At the PBEsol level, hexagonal MgHg4S5 (space group P6_3mc, #186) shows an energy relative to the P3m1 order with 20% unlike pairs of 0.503 meV/atom.